Simulation summary

Within r²SCAN+U, Ba3Mn2HfO9 in P6_3/mmc, No. 194 (absolute temperature 300 K) is found to have a phonon frequency below which 50% of the heat is carried of 58 1/cm and a phonon frequency below which 90% of the heat is carried of 231 1/cm.
Within r2SCAN, Al2Sn(BO3)2F2 in I41/amd (at 300 K) is found to have a phonon frequency below which 50% of the heat is carried of 61 1/cm and a phonon frequency below which 90% of the heat is carried of 206 1/cm.
β-Li3TaO4 (absolute temperature 300 K) was studied in r2SCAN, where its phonon frequency below which 50% of the heat is carried equals 53 1/cm and its phonon frequency below which 90% of the heat is carried equals 152 1/cm.
CuVO4 in Imma, No. 74 (absolute temperature 300 K) was studied in r²SCAN+rVV10, where its phonon frequency below which 50% of the heat is carried equals 116 1/cm and its phonon frequency below which 90% of the heat is carried equals 292 1/cm.
AgCu2PS4 in Pmn21 (at 300 K) was studied in r2SCAN, where its phonon frequency below which 50% of the heat is carried equals 30 1/cm and its phonon frequency below which 90% of the heat is carried equals 74 1/cm.
Ba2CaSe3 in P-3m1, No. 164 (absolute temperature 600 K) was studied in r²SCAN+rVV10, where its phonon frequency below which 50% of the heat is carried equals 52 1/cm and its phonon frequency below which 90% of the heat is carried equals 102 1/cm.
CrSnVO6 in P4_2nm, No. 102 (absolute temperature 600 K) was studied in r²SCAN+U, where its phonon frequency below which 50% of the heat is carried equals 78 1/cm and its phonon frequency below which 90% of the heat is carried equals 273 1/cm.
BaPdV2O8 in P-3 (at 600 K) was studied in r2SCAN, where its phonon frequency below which 50% of the heat is carried equals 62 1/cm and its phonon frequency below which 90% of the heat is carried equals 514 1/cm.
La3CuO2S3 in Pnma, No. 62 (absolute temperature 600 K) was studied in r2SCAN, where its phonon frequency below which 50% of the heat is carried equals 47 1/cm and its phonon frequency below which 90% of the heat is carried equals 122 1/cm.
SrSO4 in P2_1/c, No. 14 (absolute temperature 300 K) was studied in r2SCAN, where its phonon frequency below which 50% of the heat is carried equals 55 1/cm and its phonon frequency below which 90% of the heat is carried equals 157 1/cm.
Sr2ZnO3 in Pnma (at 600 K) was studied in r2SCAN, where its phonon frequency below which 50% of the heat is carried equals 58 1/cm and its phonon frequency below which 90% of the heat is carried equals 175 1/cm.
Ba2Y2O5 in C2/m, No. 12 (absolute temperature 300 K) was studied in r2SCAN, where its phonon frequency below which 50% of the heat is carried equals 51 1/cm and its phonon frequency below which 90% of the heat is carried equals 177 1/cm.
Within r2SCAN, orthorhombic AgAlO2 (absolute temperature 300 K) is found to have a phonon frequency below which 50% of the heat is carried of 56 1/cm and a phonon frequency below which 90% of the heat is carried of 412 1/cm.
TiV2O4 in Fd-3m (at 300 K) was studied in r²SCAN+U, where its phonon frequency below which 50% of the heat is carried equals 93 1/cm and its phonon frequency below which 90% of the heat is carried equals 209 1/cm.
CuMnCr4S8 in F-43m (at 300 K) was studied in r2SCAN, where its phonon frequency below which 50% of the heat is carried equals 51 1/cm and its phonon frequency below which 90% of the heat is carried equals 118 1/cm.
BaSc2Si3O10 in P2_1/m, No. 11 (absolute temperature 300 K) was studied in r2SCAN, where its phonon frequency below which 50% of the heat is carried equals 57 1/cm and its phonon frequency below which 90% of the heat is carried equals 256 1/cm.
Within r2SCAN, PrB2O4Cl in P-1, No. 2 (absolute temperature 600 K) is found to have a phonon frequency below which 50% of the heat is carried of 424 1/cm and a phonon frequency below which 90% of the heat is carried of 948 1/cm.
MnGaSe3 in Pnma, No. 62 (absolute temperature 600 K) was studied in r2SCAN, where its phonon frequency below which 50% of the heat is carried equals 34 1/cm and its phonon frequency below which 90% of the heat is carried equals 91 1/cm.
Within r2SCAN, IrGe4 in P3_121, No. 152 (absolute temperature 300 K) is found to have a phonon frequency below which 50% of the heat is carried of 42 1/cm and a phonon frequency below which 90% of the heat is carried of 82 1/cm.
Within r²SCAN+U, Mn2GeO4 in Pnma (at 300 K) is found to have a phonon frequency below which 50% of the heat is carried of 58 1/cm and a phonon frequency below which 90% of the heat is carried of 149 1/cm.
Within r2SCAN, ZnBeSe2 in Cm, No. 8 (absolute temperature 600 K) is found to have a phonon frequency below which 50% of the heat is carried of 51 1/cm and a phonon frequency below which 90% of the heat is carried of 129 1/cm.
Within r2SCAN, Ca2SiS4 in Pnma (at 600 K) is found to have a phonon frequency below which 50% of the heat is carried of 51 1/cm and a phonon frequency below which 90% of the heat is carried of 151 1/cm.
MgSiAsP in I2_12_12_1, No. 24 (absolute temperature 600 K) was studied in r2SCAN, where its phonon frequency below which 50% of the heat is carried equals 53 1/cm and its phonon frequency below which 90% of the heat is carried equals 142 1/cm.
CaGeO3 in C2/c, No. 15 (absolute temperature 300 K) was studied in r2SCAN, where its phonon frequency below which 50% of the heat is carried equals 70 1/cm and its phonon frequency below which 90% of the heat is carried equals 237 1/cm.
Ba3SiS5 in Pnma, No. 62 (absolute temperature 600 K) was studied in r²SCAN+rVV10, where its phonon frequency below which 50% of the heat is carried equals 33 1/cm and its phonon frequency below which 90% of the heat is carried equals 87 1/cm.
Within r2SCAN, YbBi2O4I in P4/mmm (at 600 K) is found to have a phonon frequency below which 50% of the heat is carried of 65 1/cm and a phonon frequency below which 90% of the heat is carried of 308 1/cm.
Within r2SCAN, MgRh2IrO6 in R3, No. 146 (absolute temperature 300 K) is found to have a phonon frequency below which 50% of the heat is carried of 80 1/cm and a phonon frequency below which 90% of the heat is carried of 138 1/cm.
NiCo5O12 in P-1, No. 2 (absolute temperature 300 K) was studied in r²SCAN+U+rVV10, where its phonon frequency below which 50% of the heat is carried equals 147 1/cm and its phonon frequency below which 90% of the heat is carried equals 313 1/cm.
Within r2SCAN, ScAlO3 in R-3 (at 300 K) is found to have a phonon frequency below which 50% of the heat is carried of 111 1/cm and a phonon frequency below which 90% of the heat is carried of 321 1/cm.
Within r²SCAN+rVV10, Rb2CuTaSe4 in Fddd (at 300 K) is found to have a phonon frequency below which 50% of the heat is carried of 28 1/cm and a phonon frequency below which 90% of the heat is carried of 74 1/cm.
Within r2SCAN, MgGa4O7 in C2/c, No. 15 (absolute temperature 300 K) is found to have a phonon frequency below which 50% of the heat is carried of 68 1/cm and a phonon frequency below which 90% of the heat is carried of 217 1/cm.
Within r2SCAN, MgZn2TeO6 in C2/c, No. 15 (absolute temperature 300 K) is found to have a phonon frequency below which 50% of the heat is carried of 49 1/cm and a phonon frequency below which 90% of the heat is carried of 146 1/cm.